Compound & Case & Method & Remark & Result \\
\hline
monoclinic (P21/c) HfO2 with Sn on 3.12% of the cation sites and uncompensated vacancies on 1.56% of the O sites & stress-free, one quasi-random Hf31SnO63 cell & r²SCAN+rVV10 & - & monoclinic angle β 98.9 °; unit-cell volume per cation site 34.18 Å^3 \\
ZrO₂:Mg (3.12 cat%) in the monoclinic P21/c phase with compensating V_O on 1.56% of sites & unstressed, disorder represented by a single Zr₃₁MgO₆₃ quasirandom cell & r²SCAN+rVV10 & - & monoclinic angle β 99.3 °; unit-cell volume per cation site 35.05 Å^3 \\
monoclinic (P21/c) HfO2 with Al on 6.25% of the cation sites, compensating vacancies on 1.56% of the O sites and uncompensated vacancies on 3.12% of the O sites & stress-free, one quasi-random Hf30Al2O61 cell & r²SCAN+rVV10 & - & monoclinic angle β 99.3 °; unit-cell volume per cation site 33.85 Å^3 \\
monoclinic (P21/c) ZrO2 with Gd on 6.25% of the cation sites and Ta on 6.25% of the cation sites & stress-free, one quasi-random Zr28Gd2Ta2O64 cell & r²SCAN+rVV10 & - & monoclinic angle β 99.0 °; unit-cell volume per cation site 35.21 Å^3 \\
monoclinic ZrO₂ of space group P21/c doped with Gd at a 6.25% cation-site fraction and F at a 3.12% anion-site fraction & unstressed, disorder represented by a single Zr₃₀Gd₂O₆₂F₂ quasirandom cell & r²SCAN+rVV10 & - & monoclinic angle β 99.0 °; unit-cell volume per cation site 35.55 Å^3 \\
P21/c Hf₀.₅Zr₀.₅O₂ co-doped with 6.25% Y and 6.25% Gd on the cation sublattice, charge-compensated by vacancies on 3.12% of O sites & unstressed, disorder represented by a single Hf₁₄Zr₁₄Y₂Gd₂O₆₂ quasirandom cell & r²SCAN+rVV10 & - & monoclinic angle β 98.8 °; unit-cell volume per cation site 35.39 Å^3 \\
HfO₂:Dy (6.25 cat%) in the monoclinic P21/c phase with compensating V_O on 1.56% of sites & unstressed, disorder represented by a single Hf₃₀Dy₂O₆₃ quasirandom cell & r²SCAN+rVV10 & - & monoclinic angle β 99.3 °; unit-cell volume per cation site 34.78 Å^3 \\
m-HfO₂ (P21/c) & in-plane cell vectors of the polar phase's (101) plane scaled by -3% biaxial strain, own orientation of lowest energy & r²SCAN+rVV10 & the monoclinic phase is strongly distorted & monoclinic angle β 97.2 °; unit-cell volume per cation site 34.25 Å^3; mean of the two in-plane normal stresses (positive in tension) -3.8 GPa \\
monoclinic Hf₀.₅Zr₀.₅O₂ (P21/c) alloyed with C at 6.25% of the metal sites & unstressed, disorder represented by a single Hf₁₅Zr₁₅C₂O₆₄ quasirandom cell & r²SCAN+rVV10 & - & monoclinic angle β 99.4 °; unit-cell volume per cation site 34.76 Å^3 \\
monoclinic (P21/c) ZrO2 with Ti on 6.25% of the cation sites & clamped to the polar phase's (001) plane at -3% biaxial strain, in its own lowest orientation, one quasi-random Zr30Ti2O64 cell & r²SCAN+rVV10 & - & monoclinic angle β 97.4 °; unit-cell volume per cation site 33.34 Å^3; mean of the two in-plane normal stresses (positive in tension) -13.6 GPa \\
monoclinic ZrO₂ (P21/c) alloyed with Lu and Ta at 12.5% and 12.5% of the metal sites, respectively & unstressed, disorder represented by a single Zr₂₄Lu₄Ta₄O₆₄ quasirandom cell & r²SCAN+rVV10 & - & monoclinic angle β 99.0 °; unit-cell volume per cation site 34.88 Å^3 \\
monoclinic Hf₀.₅Zr₀.₅O₂ (P21/c) alloyed with Ge at 25% of the metal sites & unstressed, disorder represented by a single Hf₁₂Zr₁₂Ge₈O₆₄ quasirandom cell & r²SCAN+rVV10 & the monoclinic phase is strongly distorted & monoclinic angle β 96.5 °; unit-cell volume per cation site 33.40 Å^3 \\
monoclinic ZrO₂ (P21/c) alloyed with Ga and V at 6.25% and 6.25% of the metal sites, respectively & unstressed, disorder represented by a single Zr₂₈Ga₂V₂O₆₄ quasirandom cell & r²SCAN+rVV10 & - & monoclinic angle β 98.3 °; unit-cell volume per cation site 34.76 Å^3 \\
P21/c-phase HfO₂ with 50% Zr on cation sites, the dopants filling adjacent cation planes in turn, with the plane normal along the polar phase's b axis & Hf₁₆Zr₁₆O₆₄ supercell, zero stress & r²SCAN+rVV10 & - & monoclinic angle β 99.2 °; unit-cell volume per cation site 34.64 Å^3 \\
Hf₀.₅Zr₀.₅O₂:Pb (6.25 cat%) in the monoclinic P21/c phase with compensating V_O on 3.12% of sites & unstressed, disorder represented by a single Hf₁₅Zr₁₅Pb₂O₆₂ quasirandom cell & r²SCAN+rVV10 & - & monoclinic angle β 98.5 °; unit-cell volume per cation site 34.73 Å^3 \\
P21/c HfO₂ co-doped with 12.5% Al and 6.25% Ce on the cation sublattice, charge-compensated by vacancies on 3.12% of O sites & unstressed, disorder represented by a single Hf₂₆Al₄Ce₂O₆₂ quasirandom cell & r²SCAN+rVV10 & - & monoclinic angle β 99.0 °; unit-cell volume per cation site 33.96 Å^3 \\